Simulation summary

## Y3Cu4Ge4 [Immm, #71]
r2SCAN results
ρλ along the worst axis: 28.6 ×10⁻¹⁶ Ω m²

## CuAl5Se8 [P-42m, #111]
r2SCAN results
electron effective mass in the ab plane: 0.25 m₀
electron effective mass m_e* along the c direction: 0.35 m₀

## Y2Ru3Sn5 [Ibam, #72]
r2SCAN results
density of states at the Fermi energy including spin-orbit interaction: 0.22 per eV per atom

## RbSiH [P21/m, #11]
r²SCAN+rVV10 results
electron occupation of the 4p subshell per rubidium atom: 6.0
rubidium 4p band centre (filled states only, valence band top at zero): -12.35 eV
electron occupation of the 3p subshell per silicon atom: 3.1
silicon 3p band centre (filled states only, valence band top at zero): -2.57 eV
electron occupation of the 1s subshell per hydrogen atom: 1.1
hydrogen 1s band centre (filled states only, valence band top at zero): -5.53 eV

## Hf3IrN [Cmcm, #63]
r2SCAN results
average Hf Bader charge: 1.54 e
average Ir Bader charge: -2.64 e
average N Bader charge: -1.98 e

## Hf2TiPd2Al5 [P4/mbm, #127]
r2SCAN results
Ti NQCC (absolute value): 6.44 MHz
max. NQR freq. (Ti): 1.38 MHz
V_zz at the Pd nucleus: 5.55 ×10²¹ V/m²
EFG asymmetry parameter η at the Pd site: 0.55
Pd NQCC (absolute value): 88.6 MHz
max. NQR freq. (Pd): 25.2 MHz

## Pd3Au2Zn2 [R-3m, #166]
r2SCAN results
formation enthalpy: -0.3 eV per atom

## Mg6Ag5Ge [P2/m, #10]
r2SCAN results
shortest Mg–Ag bond length: 2.82 Å
shortest Mg–Ge bond length: 2.86 Å